Calculations on interstitial C next to a vacancy of Al in Al3Zr [I4/mmm] (vacancy on the 4e Al site, in a hole beside the vacant site, D023 structure) with r²SCAN (remark: not checked against measurements) yield a formation energy relative to that of off-center C on Al's site, at the 4e Al site of -0.40 eV, a formation energy above that of the most favorable C site, at the Al-rich extreme where the formation energy of a native defect falls to zero of 1.84 eV, a formation energy above that of the most favorable C site, at the Zr-rich extreme where the formation energy of a native defect falls to zero of 0.81 eV and a formation energy above that of the most favorable C site, for chemical potentials at the middle of their allowed range of 1.28 eV.